Calculated properties

tetragonal (P42/nmc) ZrO$_2$ co-doped with 12.5 at.% Al and 6.25 at.% W (cation basis), fully relaxed, single Zr$_{26}$Al$_4$W$_2$O$_{64}$ SQS by LDA (remark: the same calculation in r2SCAN+rVV10 missed its lab check; the tetragonal cell is distorted, and is tetragonal only on average) → mean static k value at fixed strain 31.0, minimum principal value of the static relative permittivity tensor at fixed strain 20.6, middle principal static relative permittivity at fixed strain 29.9, highest principal component of the static clamped-strain permittivity 42.6
one Ir atom on free-standing pristine monolayer MoS$_2$ in the 1H phase, under 2% biaxial tension, landing site, 81 atoms in the sheet supercell by HSE06+rVV10 on r2SCAN+rVV10 geometries → top filled electronic level, measured from the vacuum level on the side where the atom sits -5.85 eV, energy of the lowest unoccupied state referenced to the atom-side vacuum level -4.89 eV
PbTiO$_3$ perovskite, (001)-oriented film under -1% biaxial strain, space group P4mm, pseudocubic setting with a ≤ b by r2SCAN+rVV10 (remark: not checked against measurements; functionals give different space groups) → a 3.946 Å, b lattice parameter 3.946 Å, cell parameter along the c axis 4.056 Å, V/Z 63.17 Å³, mean angle subtended at a shared anion by adjacent octahedral cations 169.1 °
the gas-phase reaction Hf(CH3O)(MeCp)2(CH3) + SiH(NH2)3 → HfH(CH3O)(MeCp)2 + Si(CH3)(NH2)3, second reactant: a molecular model of a hydride on nitride; surface modeled: silicon nitride by transition-state theory with Eckart tunneling on PBE0-D3(BJ)//ωB97X-D3(BJ) (remark: not checked against measurements) → log10 k at 100 °C (high-pressure limit, k in cm³ molecule⁻¹ s⁻¹) -28.8, log10 k at 200 °C (high-pressure limit, k in cm³ molecule⁻¹ s⁻¹) -26.3, log10 k at 300 °C (high-pressure limit, k in cm³ molecule⁻¹ s⁻¹) -24.7, log10 k at 400 °C (high-pressure limit, k in cm³ molecule⁻¹ s⁻¹) -23.6
CNb$_2$Sn MAX phase by RPBE + Boltzmann transport (remark: the same calculation in r2SCAN missed its lab check) → phonon-limited electrical resistivity along a at 373 K 18.0 uOhm cm, ρ$_{ph}$ along the c axis at 373 K 38.7 uOhm cm, direction-averaged phonon-limited resistivity at 373 K 21.9 uOhm cm
a 4-atom W cluster on α-cristobalite SiO2(101) with 4.9 NH2 per nm² by r2SCAN+rVV10 (remark: the surface is metastable, as it has a lower form; this method missed its lab check; reactions weren't searched for, so a lower one may exist) → energy difference E(surface bonds broken) − E(lowest intact form) -0.83 eV
hydroxylated α-Al$_2$O$_3$(0001) surface with 15.3 bridging OH groups per nm², surface O atom (bonded to H and 2 Al, and to Hf of the adsorbate; 0.1 Å above the adsorbate-free surface's top heavy atom) beside the adsorbed product of the step O-H* + O-HfCl3* → (O)2HfCl2* + HCl (earlier: HfCl4 binds at O-H and loses Cl as HCl), at a coverage of 0.73/nm² by r2SCAN on r2SCAN+rVV10 geometries (remark: the product may have lower forms) → Bader charge on O in the ground state -1.45 e, O Bader charge (core-hole state, incl. hole charge) -0.90 e
reaction Ru(cymene)(chd)(g) + 43 O3(g) → Ru(s) + 16 CO2(g) + 43 O2(g) + 11 H2O(g), chd: 1,3-cyclohexadiene, cymene: p-cymene by RPBE//rev-vdW-DF2 (remark: this method missed its lab check, putting depositions too far uphill) → reaction energy (electronic) -151.20 eV, reaction free energy at 200 °C with each gas at 1 bar -168.66 eV, reaction free energy at 300 °C with each gas at 1 bar -172.45 eV, reaction free energy at 400 °C with each gas at 1 bar -176.14 eV
gas-phase reaction BMe → B + Me by r2SCAN-D4//PBE0-D3(BJ) (remark: not checked against measurements) → reaction enthalpy for bond cleavage at 298 K 368.3 kJ mol⁻¹
beta-AlLi, monocrystalline with (111) top facet, current flow in the plane of that facet and normal to [10$\bar{1}$], zero surface specularity by r2SCAN + a Boltzmann size-effect model (remark: not checked against measurements; its bulk resistivity comes from a calculation that missed its lab check) → resistivity at 295 K for a film thickness of 5 nm 77.2 uOhm cm, resistivity at 295 K for a film thickness of 10 nm 59.4 uOhm cm, resistivity at 295 K for a film thickness of 20 nm 49.2 uOhm cm
breakup of the free negative ion Si$_2$H$_5$Cl⁻ into Si$_2$H$_5$ and Cl⁻ fragments, parent molecule: chlorodisilane by ωB97M-V//ωB97X-D3(BJ) (remark: not checked against measurements) → dissociation energy D_0 1.13 eV
amorphous gallium zinc oxide with an atomic Ga:Zn ratio of 1:1, interstitial H (charge 0; as H on metal; nearest metals Zn at 1.7 Å, Zn at 2.0 Å, Ga at 3.0 Å, Ga at 3.1 Å and Ga at 3.1 Å) by HSE06 on r2SCAN geometries (remark: not checked against measurements; a learned potential made the glass; this form is never the stable one in HSE06) → standard deviation σ of the entire In, Ga and H hyperfine pattern in ESR 16.4 mT, RMS field spread σ$_B$ of the whole In, Ga and H EPR hyperfine pattern about its center of gravity (largest single-nucleus contribution excluded) 1.4 mT, normalized participation ratio of the spin density (~160-atom cell) 0.039